DFT results

With PBEsol, we obtain for BaSrHf2Pd4 in P4/mmm a magnetic moment of 0.00 μB per atom. Calculations on the (132) facet of AlFe3Si5 in Cmm2, orthorhombic (spin polarisation off) with r2SCAN yield a surface energy of 2.05 J/m². With r²SCAN+rVV10, we obtain for P2O3 in P2_1, monoclinic a shear modulus of 20 GPa and a Young's modulus of 48 GPa. With r2SCAN, we obtain for Al3Mo in Immm, orthorhombic a bulk modulus of 148 GPa. With r2SCAN, we obtain for LiNbO3-type MgGeO3 a formation energy of -2.27 eV per atom. As measured, MgGeO3 (phase not stated) has a formation enthalpy of -1208.3 kJ/mol (298 K). Calculations on the (100) facet of Mo8WRb8Sb6TeO48 in C2, monoclinic with r2SCAN (remark: perhaps lowered by a distortion) yield a surface energy of 0.75 J/m². Calculations on ordered Ge0.25Si0.75C in I-42m, tetragonal with r2SCAN yield a shear modulus of 192 GPa and a Young's modulus of 445 GPa. With r2SCAN, we obtain for GaTi4O3 in Cm a density of 5.42 g/cm³, an energy above competing phases of 223 meV/atom, a cohesive energy of 5.79 eV/atom and a states at Fermi level of 0.33 per eV per atom.